DFT results

Sc2SbAsSe6 [Pm] | N12 | average electron effective mass 0.81 m0
Rb2NaLiZn2O4 [Cm] | DFT-PBEsol | average electron effective mass 0.30 m0
Pt2AgS3 [P-3m1] | DFT (r2SCAN) (remark: doubtful) | average electron effective mass 0.27 m0
Cs2Na2OIBr [I4mm] | hybrid DFT (HSE06) | average electron effective mass 0.35 m0
Ba2SrCaO8 [Immm] | WC | average electron effective mass 0.64 m0
GaSbO3 [R3m] | mBJ | average electron effective mass 0.58 m0
Pb3SnO6 [R-3] | v2-sregTM | average electron effective mass 2.57 m0
Bi2Sb4O8S [P-1] | DFT (r2SCAN) | average electron effective mass 0.60 m0
HgAt2 [P42/nmc] | HLE17 | average electron effective mass 0.19 m0
AgInSTe [Cc] | vdW-DF-C09 (remark: doubtful: the gap is so narrow that the bands may be inverted) | average electron effective mass 0.05 m0
BaSr3Br4I4 [I4mm] | DFT-PBEsol | average electron effective mass 0.47 m0
Cs2Mg3Zr2S8 [P-1] | DFT (r2SCAN) (remark: doubtful) | average electron effective mass 2.65 m0